DFT results

| formula | symmetry | system | method | remark | result |
|---|---|---|---|---|---|
| Me-amd* + NH3* → HMe-amd* + NH2* on the Cu(111) surface | - | HMe-amd: N,N'-dimethylacetamidine, Me-amd: N,N'-dimethylacetamidinate | harmonic transition-state theory on r²SCAN+rVV10//rev-vdW-DF2 | the same calculation in rev-vdW-DF2 missed its lab check on barriers | log10 of the forward rate constant in site⁻¹ s⁻¹ at 200 °C and unit coverages 3.5; log10 of the forward rate constant in site⁻¹ s⁻¹ at 300 °C and unit coverages 4.8; log10 of the forward rate constant in site⁻¹ s⁻¹ at 400 °C and unit coverages 5.7; log10 of the backward rate constant in site⁻¹ s⁻¹ at 300 °C and unit coverages 10.4 |
| GaAs | F-43m, cubic | Zn_i at the 30° Ga-core Shockley partial, Burgers vector 1/6⟨112⟩, line along ⟨110⟩, glide plane (111), core structure: glide set, with its core atoms paired along the line, one defect per 16.0 Å of line | r2SCAN | this method missed its lab check in Si; the core shifts or is rebuilt, so it depends on the defects' spacing; includes the potential of a charged line, which depends on the cell | defect–dislocation interaction energy at defect charge q = +2, with attraction counted as positive 1.35 eV; defect–dislocation interaction energy at defect charge q = +1, with attraction counted as positive 1.21 eV |
| ZrO2, polar orthorhombic phase (Pca21) | - | (111) film at +1% biaxial strain, uniform polarization reversal through the tetragonal structure | HSE06 on r²SCAN+rVV10 geometries | not checked against measurements | polarization switching barrier 37.4 meV per formula unit |
| a-HfO2 slab with 6.7 surface OH per nm² | - | reaction [C4H10O3P]H* + HfI4 → [C4H10O3P]HfI3* + HI at a full inhibitor layer of butylphosphonic acid (bound by BuPO3H2 + OH* → PC4H10O3* + H2O; 3.3 per nm²), 1.19 nm² cell, gas at 10 Pa | transition-state theory on ωB97M-V//r²SCAN+rVV10 | not checked against measurements; from a constrained structure, not a true saddle; one patch of a glass that a learned potential made; the top may be a constrained point on the way into the layer; with estimated vibrations | log10 of the net turnover frequency in s⁻¹ at 150 °C, neglecting competing reactions 3.5; log10 of the net turnover frequency in s⁻¹ at 250 °C, neglecting competing reactions 2.6; log10 of the net turnover frequency in s⁻¹ at 350 °C, neglecting competing reactions 1.9 |
| rutile TiO2 with 4 Ce for Ti in 8 formula units | - | one quasi-random cell, stress-free, space group P1, the ideal rutile cell's axes a ≤ b | LDA | not checked against measurements; the rutile cell is partly reconstructed; the cell is polar, so this may be a frozen ferroelectric's response; undoped rutile TiO2 comes out much too soft; includes local shifts around the defects | P_ionic from formal oxidation states 23.1 μC cm⁻² |
| (111)-oriented TiN with O on every N site of the next growth layer and H attached to one of every three such O atoms | - | intact adsorbed NH2, coverage 1.08 per nm² | r²SCAN on r²SCAN+rVV10 geometries | an idealized termination; at best metastable, as a reacted form is lower; a bond of the surface opens | work function (WF) of the surface with the adsorbed species 2.85 eV |
| β-Si3N4 | - | Al(Si), charge 0, spin 1/2, about Cs symmetry, nucleus: Si with 4 N at 1.73 to 1.74 Å, 4.25 Å from the atom with the most spin, mean of 2 alike | DD-PBE0 on HSE06 geometries | the isotropic part lacks core polarization | Si-29 contact hyperfine constant 1.40 MHz; anisotropic ²⁹Si hyperfine constant b (A∥ = a + 2b) -0.16 MHz |
| RhAl | Pm-3m, cubic | Ru(Al) | r2SCAN | it's magnetic in only some functionals | ΔV_rel, 216-site supercell 4.8 Å3; d_min(defect–Rh) 2.63 angstrom; Bader charge on the Ru point-defect atom 0.11 e; m_loc(Ru defect), sign relative to the total moment of the cell 1.98 Bohr magnetons |
| decomposition of adsorbed CHNH to adsorbed CH and NH over the Mo/N-terminated (001) surface of β-Mo2N | - | - | harmonic transition-state theory on r²SCAN+rVV10//rev-vdW-DF2 | the same calculation in rev-vdW-DF2 missed its lab check on barriers | log₁₀ of the forward rate constant kf (s⁻¹) at 200 °C -4.4; log₁₀ of the forward rate constant kf (s⁻¹) at 300 °C -1.3; log₁₀ of the forward rate constant kf (s⁻¹) at 400 °C 0.9; log10 of the backward rate constant in site⁻¹ s⁻¹ at 300 °C and unit coverages -9.4 |
| Al(CH3)2 adsorbed on Mo(110) | - | - | r²SCAN+rVV10//rev-vdW-DF2 | the same calculation in rev-vdW-DF2 missed its lab check; some starts fell apart, so it may be short-lived | formation energy E_f with respect to solid aluminum and gaseous CH4 and H2 -0.20 eV |
| single P-for-Al substitution in the terminating Al plane of Al3Ti(110) | - | - | BEEF-vdW on rescaled rev-vdW-DF2 geometries | the same calculation in rev-vdW-DF2 missed its lab check on pure metals | P-on-Al defect formation energy E_f (chemical potentials: gas-phase PH3 − 3/2 H2 for P, elemental solid for Al) -1.08 eV; energy change on moving the impurity to this site from an equivalent site 5.4 Å below the surface -0.69 eV |
| the gas-phase dissociation Ge(OH) → Ge + OH | - | - | r²SCAN-D4//ωB97X-D3(BJ) | not checked against measurements; an atom's spin-orbit lowering may be too small | bond cleavage energy at 0 K 4.22 eV |